compound  case  functional  remark  result
In-Ga-O in the amorphous phase (In:Ga at. ratio 1:1)  O atom (bonded to 3 Ga; 2.70 Å from the defect) at an O vacancy holding two H (charge 0; as two H on metals; the missing O was bonded to 1 In and 2 Ga; nearest metals Ga at 1.9 Å, Ga at 2.0 Å, In at 2.2 Å, In at 3.2 Å and Ga at 3.2 Å)  LAK on r²SCAN geometries  such values missed their lab check; a learned potential made the glass  C_Q (e²qQ/h) of ¹⁷O 5.69 MHz
amorphous In-Ga-Zn oxide (In:Ga:Zn = 1:3:6)  O atom (bonded to 1 In and 3 Zn; 3.94 Å from the defect) at interstitial H (charge +1; as a hydroxyl; nearest metals Zn at 2.4 Å, Zn at 2.5 Å, Zn at 2.5 Å, Zn at 2.6 Å and Ga at 2.8 Å)  HSE06 on r²SCAN geometries  such values missed their lab check; a learned potential made the glass  C_Q (e²qQ/h) of ¹⁷O -3.81 MHz
underdense amorphous InGaZnO₄ of density 5.24 g/cm³  O atom (bonded to 2 In and 1 Ga; 3.76 Å from the defect) at an O vacancy holding one H (charge +1; as H on metal; the missing O was bonded to 2 Ga and 1 Zn; nearest metals Ga at 1.8 Å, Ga at 2.1 Å, Zn at 2.7 Å, In at 3.6 Å and In at 3.9 Å)  r²SCAN  such values missed their lab check; a learned potential made the glass  C_Q (e²qQ/h) of ¹⁷O 5.70 MHz; EFG tensor asymmetry 0.46
amorphous In-Ga oxide (In:Ga = 1:5)  O atom (bonded to 1 In and 2 Ga; 2.53 Å from the defect) at an O vacancy holding one H (charge -1; as H on metal; the missing O was bonded to 1 In and 3 Ga; nearest metals Ga at 1.5 Å, Ga at 2.1 Å, Ga at 2.1 Å, In at 2.3 Å and In at 3.5 Å)  LAK on r²SCAN geometries  such values missed their lab check; a learned potential made the glass; metals trap two of the electrons, and in HSE06 such forms are almost never as stable as charge +1  C_Q (e²qQ/h) of ¹⁷O 4.23 MHz
amorphous 2:1:1 indium-gallium-zinc oxide  O atom (bonded to 2 In and 2 Zn; to 2 In and 1 Zn without the defect; 2.93 Å from the defect) at interstitial H (charge -1; as H on metal; nearest metals Ga at 1.6 Å, Zn at 2.4 Å, In at 2.7 Å, In at 3.3 Å and In at 3.3 Å)  LAK on r²SCAN geometries  such values missed their lab check; a learned potential made the glass; usually not the lowest form at this charge  C_Q (e²qQ/h) of ¹⁷O 3.52 MHz
In-Zn-O in the amorphous phase (In:Zn at. ratio 1:3)  O atom (bonded to 3 In and 1 Zn at 1.99 to 2.36 Å), defect-free quenched configuration #4  HSE06 on r²SCAN geometries  such values missed their lab check; a learned potential made the glass; the sign means little, as η is near 1  C_Q (e²qQ/h) of ¹⁷O -2.08 MHz
amorphous In-Ga-Zn oxide (In:Ga:Zn = 4:2:3)  O atom (bonded to 1 Ga and 2 Zn; 3.98 Å from the defect) at interstitial H (charge -1; as a hydroxyl; nearest metals Zn at 2.5 Å, Zn at 2.5 Å, In at 2.6 Å, In at 2.9 Å and In at 3.0 Å)  HSE06 on r²SCAN geometries  such values missed their lab check; a learned potential made the glass; it may ionize in a larger cell; metals trap two of the electrons, and in HSE06 such forms are almost never as stable as charge +1  C_Q (e²qQ/h) of ¹⁷O 5.10 MHz
amorphous In-Ga-Zn oxide (In:Ga:Zn = 1:3:2)  O atom (bonded to 1 Ga and 2 Zn at 1.81 to 1.92 Å), defect-free, quenched sample 7  LAK on r²SCAN geometries  such values missed their lab check; a learned potential made the glass  C_Q (e²qQ/h) of ¹⁷O 5.42 MHz